First-principles data

crystal	case	theory	remark	isotropic ¹⁷⁷Hf hyperfine coupling a [MHz]	axial ¹⁷⁷Hf hyperfine coupling b (A∥ = a + 2b) [MHz]
ferroelectric orthorhombic hafnium oxide	Y<sub>Hf</sub>–Zr<sub>Hf</sub>, charge 0, spin 1/2, about C1 symmetry, nucleus: Hf with 7 O at 2.03 to 2.25 Å, 2.25 Å from the atom with the most spin	PBEsol on HSE06 geometries	the electron may be partly the host's own; the isotropic part lacks core polarization	-7.48	0.42